Computed values

## clean Si(001)-2×1, gain peak (mostly the Ge-H stretch of GeH bonded to three Si) in the infrared difference spectrum (after less before, reacting groups only, field normal to the surface, 20 cm-1 line width) of the step AsH3(g) → AsH2* + H* (at neighbouring atoms of two dimers in one row (bare Si and bare Ge)), 2.4 nm² cell
r2SCAN+rVV10 results
remark: the product may have lower forms
ν̃_harm: 2094 cm^-1

## bare Cu(111), reaction SiMe3(NHSiMe3) → SiMe3* + NHSiMe3* (SiMe3(NHSiMe3) = hexamethyldisilazane), 0.88 nm² cell, gas at 10 Pa
transition-state theory on optB88-vdW//r2SCAN+rVV10 results
remark: r2SCAN+rVV10 missed its lab check on sticking probabilities; crowded by its periodic images; the product can fall back, so it assumes a further step that takes 1 s; with estimated vibrations
common logarithm of the net per-site reaction rate in s⁻¹ at 150 °C, competition from other reactions ignored: -13.6
common logarithm of the net per-site reaction rate in s⁻¹ at 250 °C, competition from other reactions ignored: -11.6
common logarithm of the net per-site reaction rate in s⁻¹ at 350 °C, competition from other reactions ignored: -11.6
common logarithm of the net per-site reaction rate in s⁻¹ at 450 °C, competition from other reactions ignored: -12.0

## Au/Ti(0001) (single adatom)
transition-state theory on PBEsol results
remark: the same calculation in r2SCAN+rVV10 missed its lab check on barriers; the program warned about an electronic state
Γ$_{hop}$ per path in the easiest direction at 25 °C: 2.3e+10 s⁻¹
Γ$_{hop}$ per path in the easiest direction at 100 °C: 5.5e+10 s⁻¹

## bare amorphous HfO2, etch step *HfF + HF(g) → *HfF-F + H (on 1 O) (HF splitting its H-F bond; once the site has reacted with 1 HF), 1.19 nm² cell
transition-state theory on HSE06-D3(BJ)//r2SCAN+rVV10 results
remark: not checked against measurements; one patch of a glass that a learned potential made
log10 of the pseudo-first-order rate constant in s⁻¹ per free site, from the gas at 1 Torr and 25 °C: 4.5
log10 of the pseudo-first-order rate constant in s⁻¹ per free site, from the gas at 1 Torr and 250 °C: 3.6
log10 of the pseudo-first-order rate constant in s⁻¹ per free site, from the gas at 1 Torr and 600 °C: 3.2
log10 of the kinetic constant in s⁻¹ for the adsorbed molecule passing over the barrier at 25 °C: 6.1
log10 of the kinetic constant in s⁻¹ for the adsorbed molecule passing over the barrier at 250 °C: 8.6
log10 of the kinetic constant in s⁻¹ for the adsorbed molecule passing over the barrier at 600 °C: 9.9

## the reaction CH3CH2CHC* → CH3CHCHC* + H* on Ni(111)
optB88-vdW//rev-vdW-DF2 results
remark: the same calculation in rev-vdW-DF2 missed its lab check
intrinsic activation energy of the surface step, from the adsorbed reactant: 0.92 eV

## the reaction cyclo[CH2CH2CH2CH2CHCH]* → cyclo[CH2CH2CH2CHCHCH]* + H* on Si-terminated tetragonal MoSi2(112)
harmonic transition-state theory on r2SCAN+rVV10//rev-vdW-DF2 results
remark: the same calculation in rev-vdW-DF2 missed its lab check on barriers
log10(k$_{1}$/s⁻¹), forward step, T = 200 °C: 5.3
log10(k$_{1}$/s⁻¹), forward step, T = 300 °C: 6.8
log10(k$_{1}$/s⁻¹), forward step, T = 400 °C: 7.8
log10 of the reverse rate constant in s⁻¹ at 300 °C, per site at unit coverages: 4.8
log10 of the reaction probability per incident gas molecule at 300 °C: 0.0

## 2H-WS2 (P63/mmc), Rh on W's site
r2SCAN+rVV10 results
remark: this charge state isn't settled
net atomic charge of Rh from Bader analysis, defect charge state +1: 0.37 e

## formation of the SF$_{2}$⁺/O⁻ ion pair in electron collisions with free SOF$_{2}$ molecules
r2SCAN-D4//ωB97X-D3(BJ) results
remark: not checked against measurements
thermodynamic threshold (T = 0 K): 14.05 eV

## a single Rh adatom on Rh(111) with Zn in a quarter of its top layer
RPBE results
remark: the same calculation in r2SCAN+rVV10 missed its lab check on metal adatoms; the added element's arrangement is assumed
adsorption energy relative to the free atom (negative = bound): -3.804 eV

## gas-phase reaction Ca(NEt2)2 → Ca(NHEt)(NEt2) + C2H4
ωB97M(2)//PBE0-D3(BJ) results
remark: not checked against measurements
ΔH$_{rxn}$ at 298 K: 87.9 kJ mol⁻¹

## brookite TiO2 with 2 Zn for Ti and 2 O vacancies in 8 formula units, lowest arrangement found, stress-free
HSE06 on r2SCAN+rVV10 geometries results
remark: the same calculation in r2SCAN+rVV10 missed its lab check; the rutile cell is probably only metastable; these methods wrongly put other TiO2 phases below rutile; the brookite cell's phonons weren't tested
energy relative to rutile: -150.9 meV per formula unit

## clean Ru(0001), Mo atom (in Cl2MoO; bonded to O and 2 Cl, and to 2 Ru of the surface) of the adsorbed product of the step MoO2Cl2 → MoOCl2* + O*, surface concentration Γ = 0.99 nm⁻²
r2SCAN ΔSCF on r2SCAN+rVV10 geometries results
remark: its lab check passed, but had no case like this; its calibration, in a metal, may not carry over; the product may have lower forms; less sure for a transition metal in a compound
Mo 3d5/2 core-electron binding energy (CEBE) from E$_{F}$ on a scale anchored to one measured line: 229.02 eV

## clean Co(0001), MoO2Cl2 adsorbed on a full inhibitor layer of acetylacetone (enol) (bound by Hacac → C5H7O2* + ½ H2; 2.7 per nm²), less one molecule per cell,, 1.47 nm² of surface per supercell
optB88-vdW//r2SCAN+rVV10 results
remark: not checked against measurements
molecular adsorption energy (negative if bound): -2.13 eV

## the aqueous oxidation of the Ge-Si bond of Ge(SiH3)(OH)2-SiH3 (a cluster model of SiGe) by peracetic acid with HF, 3 further explicit waters, etchant at 1 mol/L, its parts already together, multistep oxidation
ωB97M-V/SMD//B3LYP-D4 results
remark: this method missed its lab check; the change with temperature is unreliable; ωB97M-V's barriers for Ge and SiGe are far above those from measured etch rates
Δ‡G at 80 °C (greatest increase from the reactants or any preceding local minimum): 90.0 kJ mol⁻¹
log10(k$_{Eyring}$/s⁻¹) per bond at 80 °C with 1 mol/L pre-associated etchant: -0.4

## gas-phase reaction [Sn(NEt2)2]2 → 2 Sn(NEt2)2
PBE0-D3(BJ) results
remark: not checked against measurements
ΔH$_{diss}$ at 298 K: 122.9 kJ mol⁻¹
reaction entropy at 298 K and 1 bar: 231 J/(mol K)

## the gas-phase reaction WCl3(OH)3 → WCl3(OH)2 + OH
PBE0-D3(BJ) results
W-O bond distance to the departing ligand in the reactant complex: 1.856 Å
total Wiberg-Mayer bond index to the leaving ligand: 1.01
relaxed bond force constant k$_{relaxed}$ for the bond that dissociates: 378 N/m
q$_{Bader}$(leaving ligand) in the reactant: -0.46 e
electronic dissociation energy to frozen fragments: 430 kJ mol⁻¹

## amorphous Si$_{3}$N$_{4}$ film surface with NH$_{2}$ and NH site densities of 4.3 and 4.3 nm⁻², respectively, reaction N-H* + Ru(PhEt)(Et-chd) → N-Ru(Et-chd)(PhEt·H)* (Ru(PhEt)(Et-chd) = (1-ethyl-1,4-cyclohexadiene)(ethylbenzene)ruthenium) at a full inhibitor layer of acetic acid (bound by AcOH + NH2* → C2H3O2* + NH3; 4.3 per nm²), 10 Pa gas pressure, 1.16 nm² cell
transition-state theory on optB88-vdW//r2SCAN+rVV10 results
remark: not checked against measurements; crowded by its periodic images; its edge-sharing tetrahedra may be unusually reactive; one patch of a glass that a learned potential made; the product can fall back, so it assumes a further step that takes 1 s; the slab has a lower form; with estimated vibrations
common logarithm of the net per-site reaction rate in s⁻¹ at 150 °C, competition from other reactions ignored: -34.1
common logarithm of the net per-site reaction rate in s⁻¹ at 250 °C, competition from other reactions ignored: -30.5
common logarithm of the net per-site reaction rate in s⁻¹ at 350 °C, competition from other reactions ignored: -28.2

## AlCu (C2/m), (111) surface plane, outer planes as cut: Cu2/Al/Al/Cu at depths of 0.0/0.3/0.4/1.1 Å, axes: 12.1 × 4.1 × 6.9 Å
r2SCAN+rVV10//rev-vdW-DF2 results
remark: not checked against measurements
specific surface energy (at mid-range chemical potentials): 2.1 J m⁻²

## Au (Fm-3m), interstitial P
r²SCAN results
defect relaxation volume (216-site supercell): 27.0 Å^3
nearest defect atom–Au distance: 2.37 Å
Bader charge of the P defect atom: 0.27 e

## molybdenum thermal ALD on Mo(110), precursor MoO$_{2}$Br$_{2}$, second reactant NH$_{3}$, third reactant H$_{2}$, doses: 10 Pa for 2 s then 100 Pa for 10 s then 100 Pa for 10 s, with 5 s purges
a mean-field microkinetic model on RPBE//rev-vdW-DF2 (worse than guessing on published processes) results
remark: this model missed its lab check; saturation is unsure, as dense layers rebuild the surface; no growth of Mo; that may be false, as this functional puts deposition too far uphill
net areal density of Mo atoms added per cycle at 100 °C: 0.00 atoms/nm²
net areal density of Mo atoms added per cycle at 200 °C: 0.00 atoms/nm²
net areal density of Mo atoms added per cycle at 300 °C: 0.00 atoms/nm²
net areal density of Mo atoms added per cycle at 400 °C: 0.00 atoms/nm²

## low quartz (SiO$_{2}$), defect pair of the H interstitial and a Mg-for-Si substitution (H$_\text{i}$–Mg$_\text{Si}$), charge state -1, C1 symmetry
HSE06 at r2SCAN's lattice results
H–O bond length at the defect (72-site supercell, single k-point): 0.970 Å
r(H···O) (defect H to nearest acceptor it faces, 72-site cell, 1×1×1 k-mesh): 2.309 Å

## ZnPd$_{5}$P (P4/mmm), crystal structure from r2SCAN
HSE06 + Boltzmann transport with a constant mean free path results
remark: the same calculation in r2SCAN missed its lab check
Hall carrier density at 295 K from the absolute value of the average Hall coefficient: 2.60 ×10²² cm⁻³
Hall mobility per nm of mean free path at 295 K: 1.51 cm²/Vs

## dissociative electron attachment to gas-phase SiCl$_{2}$(AsH$_{3}$) producing SiCl$_{2}$⁻ and AsH$_{3}$
PBE0-D3(BJ)//ωB97X-D3(BJ) results
remark: not checked against measurements
thermodynamic threshold (T = 0 K): -0.97 eV

## gas-phase EI fragmentation pathway Mo(C$_{4}$H$_{6}$)(CO)$_{2}$ + e⁻ → [Mo(C$_{4}$H$_{6}$)(CO)]⁺ + CO + 2e⁻, ligand: butadiene
PBE0-D3(BJ)//ωB97X-D3(BJ) results
remark: not checked against measurements; a ground state's spin is unsure
thermodynamic threshold (T = 0 K): 8.66 eV

## Cl on O's site in amorphous In-Ga oxide (In:Ga = 1:1), at an O site originally bonded to Ga at 1.83 Å, In at 2.09 Å, In at 2.10 Å
HISS results
remark: a learned potential made the glass; not checked against measurements; one site in one model; the ion has left its site, so it's more like an interstitial near a neutral vacancy
(1+/1-) thermodynamic transition level below the conduction band edge: -0.11 eV

## amorphous Ta$_{2}$O$_{5}$ surface with an OH density of 4.7 nm⁻², reaction C4H12NOSi* + H2 → C4H13NOSi + H* at a full inhibitor layer of bis(dimethylamino)dimethylsilane (bound by SiMe2(NMe2)2 + H* → SiC4H12N* + C2H7N; 3.1 per nm²), 10 Pa gas pressure, 1.27 nm² cell
transition-state theory on ωB97M-V//r2SCAN+rVV10 results
remark: r2SCAN+rVV10 missed its lab check on layers' densities and losses; one patch of a glass that a learned potential made; the slab has a lower form; with estimated vibrations
activation energy from the local Arrhenius slope for gaseous product desorption at 250 °C: 0.95 eV
log10(k$_{des}$/s⁻¹) of the gaseous product at 250 °C: 10.3

## gaseous Ba(OEt)2
PBE0-D3(BJ) results
molecular dipole moment: 5.55 D
energy of the highest-lying occupied molecular orbital: -6.12 eV
computed E$_{gap}$ (HOMO-LUMO): 5.01 eV
ZPE: 360.0 kJ mol⁻¹
standard-state entropy at 298 K: 455 J/(mol K)
wavenumber of the strongest IR-active mode in the harmonic approximation: 1171 cm^-1

## HCl-induced rupture of the Zn–O bond of Zn(OH)(H$_{2}$O)$_{2}$–OZn(OH)(H$_{2}$O)$_{2}$ in aqueous medium (cluster representing an oxide of In, Ga, Zn or Sn, like IGZO or ITO), with 3 extra waters treated explicitly, 1 mol L⁻¹ preassembled etchant, metal first coordinates the incoming group
ωB97M-V/C-PCM//B3LYP-D4 results
remark: this method missed its lab check; the metal has fewer neighbors than in many solids, so may react far more easily than its film; the metal may hold too few waters; ωB97M-V's barriers on metals are below measured ones; forms with a further bridge, which can be much lower, were left out
Δ‡G at 25 °C (greatest increase from the reactants or any preceding local minimum): 43.2 kJ mol⁻¹
log10(k$_{Eyring}$/s⁻¹) per bond at 25 °C with 1 mol/L pre-associated etchant: 5.2

## Pca21-phase ZrO$_{2}$ with calcium on 3.12% of its cation sites, 1.56% of its O sites vacant to compensate and a further 1.56% vacant without compensation, zero external stress, single Zr$_{31}$CaO$_{62}$ SQS cell, concerted ferroelectric switching by O migration across the cation layers via Pbcm
r2SCAN+rVV10 results
mean anion displacement between the two polarization states, relative to the cations: 0.716 Å
Z* of an anion averaged over its travel: -2.00 e

## unimolecular gas-phase decomposition of Pt(CO)$_{2}$(OH$_{2}$) to Pt(CO)(OH$_{2}$) + CO
ωB97M-V//ωB97X-D3(BJ) results
remark: not checked against measurements
0 K bond dissociation energy: 0.85 eV

## rutile TiO$_{2}$ with 2 Ti replaced by Al and 1 oxygen vacancy in a supercell of 16 formula units, pseudomorphic (110) film on RuO$_{2}$, lowest-energy arrangement identified, monoclinic Cm, parent rutile axes, a ≤ b
PBEsol results
remark: the same calculation in PBEsol on the r2SCAN+rVV10 structure missed its lab check; the rutile cell can't hold a distortion that may lower it; for one orientation of the dopants
electronic dielectric constant along a: 6.28
high-frequency relative permittivity ε$_{∞}$ in the b direction: 6.28
high-frequency relative permittivity parallel to the c axis: 6.99

## hydroxylated α-phase Al$_{2}$O$_{3}$(0001) with 15.3 bridging OH per nm², after replacing 0.7 OH per nm² with F, periodic surface cell, 1.37 nm² in area
r2SCAN+rVV10 results
valence band edge of the top half of the slab, referenced to the vacuum level: -5.86 eV
lowest unoccupied eigenvalue of the upper half of the slab, aligned to the vacuum level: -0.58 eV